| Compound | Space group | System | Functional | Remark | Result |
|---|---|---|---|---|---|
| amorphous multicomponent oxide with In, Ga and Zn cations in a mole ratio of 2:1:3 | - | Zn atom (bonded to 4 O; 3.11 Å from the defect) at interstitial H (charge +1; as a hydroxyl; nearest metals In at 2.5 Å, In at 2.7 Å, In at 2.8 Å, Zn at 2.9 Å and Zn at 3.1 Å) | LAK on r²SCAN geometries | such values missed their lab check; a learned potential made the glass | C_Q(⁶⁷Zn) 17.6 MHz |
| silicon (amorphous, hydrogenated, 10 at.% H, cell formula H12Si108) | - | reaction Si-H + H2S → Si-SH + H2 of one molecule with one Si-H bond, at one typical 1.5 Å bond, attacked Si bonded to 1 H and 3 Si, leaving H bonded to 1 Si | rev-vdW-DF2 on r²SCAN+rVV10 geometries | barely checked against measurements; a learned potential made the glass; other bonds change too; probably about 0.2 eV too low, to judge by coupled cluster on molecules; includes the molecule's move from another atom, where it may react more easily | energy barrier relative to the most stable pre-reaction complex at the bond 2.11 eV |
| cubic gallium arsenide | - | tin substituting for arsenic (Sn_As), charge state +1, 2 unpaired electrons, free-carrier scattering neglected, defect concentration 1 × 10²⁰ cm⁻³ | HSE06 (partly with r²SCAN force constants) + T-matrix and Boltzmann transport | the same calculation in r2SCAN missed its lab check on dopants that give free carriers; the defect's scattering is probably a little low; leaves out scattering by the defect's spin or reorientation; rough, as its electronic state depends on the k-points | thermal conductivity (lattice part, 200 K) 34.9 W m-1 K-1; thermal conductivity (lattice part, 400 K) 20.2 W m-1 K-1; thermal conductivity (lattice part, 600 K) 14.3 W m-1 K-1 |
| tetragonal lead titanate | P4mm | interstitial silver atom (Ag_i) | r2SCAN | - | r_min(Ag–O), charge state q = +3 1.97 Å; r_min(Ag–O), charge state q = +1 2.31 Å |
| Zn-substituted Pbca Hf0.5Zr0.5O2 (antipolar orthorhombic), Zn/(all cations) = 3.12%, compensating O vacancy site fraction = 1.56% | - | epitaxial constraint: polar phase (001), biaxial strain +2%, orientation of lowest energy for this phase, 1 SQS, Zr16Hf15ZnO63 | LDA | not checked against measurements | pseudocubic lattice parameter, shortest axis 4.889 Å; intermediate edge length of the pseudocubic cell 5.095 Å; longest pseudocubic lattice parameter 5.294 Å |
| beta-silicon nitride | - | hafnium–hafnium defect pair (Hf_Si–Hf_Si), charge -1, spin 1/2, about C1 symmetry, nucleus: Si with 4 N at 1.68 to 1.74 Å, 3.24 Å from the atom with the most spin | HSE06 | - | ∫(ρ↑ − ρ↓) dV over the atom's Voronoi cell 0.001 electrons; PAW-sphere s spin population of the atom 0.001 electrons; atomic p spin population ρ_p (PAW sphere) 0.001 electrons |
| copper dialuminide (CuAl2) | I4/mcm | yttrium substituting for aluminum (Y_Al) | r2SCAN | - | μ(Y) 0 μB; relaxation volume 15.2 Å3; closest Y-Cu contact 2.87 Å; closest Y-Al contact 2.92 Å |
| polar orthorhombic (Pca21) HfO2 with Y on 6.25% of the cation sites and compensating vacancies on 1.56% of the O sites | - | (111) film at -3% biaxial strain, one quasi-random Hf30Y2O63 cell, uniform polarization reversal with the polar and spacer layers swapping roles | r²SCAN+rVV10 | this method missed its lab check; real films switch at far lower fields | intrinsic coercive field for forward switching, from the steepest slope of the energy path 8.8 MV/cm; E_c,int from the path's maximum slope, backward direction 8.9 MV/cm |